Simulation summary

r²SCAN gives the (001) surface of Zr3PbO8 (I-42m) (outermost layer 2 O, subsurface 2 Zr, from the bulk band edges) an electron affinity (EA) of 5.38 eV.
HSE06 predicts that the (011) surface of CsLuCdTe3 (Cmcm) (ending in Cd over Te, from the bulk band edges) has an electron affinity (EA) of 2.73 eV.
HSE06 gives the (100) surface of GaNH3F3 (Aem2) (outermost layer a half-occupied layer of F, subsurface H, from the bulk band edges) an electron affinity (EA) of 2.04 eV.
r²SCAN predicts that the (10-17) surface of ordered CaSe0.5S0.5 (R-3m) (outermost layer a half-occupied layer of S, subsurface Ca, from the bulk band edges) has an electron affinity (EA) of 2.73 eV.